optB86b-vdW predicts that Pb2BrF3 in Pmn21 has a density of 7.75 g/cm³ and an energy above competing phases of 89 meV/atom.
hybrid DFT (HSE06) gives Tl2GeTe3 in P21/c a calculated least direct gap of 0.81 eV.
r2SCAN+U gives Co5O8 in Cmc21 a volume of 9.3 Å³/atom.
hybrid DFT (HSE06) gives LuHSe in P-6m2 a calculated band gap of 2.16 eV.